* amorphous GaZnO_x (Ga/Zn = 2/1), O atom (bonded to 2 Ga and 2 Zn; 2.98 Å from the defect) at an O vacancy holding one H (charge -1; as H on metal; the missing O was bonded to 3 Ga; nearest metals Ga at 1.2 Å, Ga at 1.8 Å, Ga at 2.8 Å, Ga at 2.9 Å and Zn at 3.5 Å): HSE06 on r2SCAN geometries (remark: such values missed their lab check; a learned potential made the glass; metals trap two of the electrons) ¹⁷O quadrupole coupling constant (C_Q) 2.18 MHz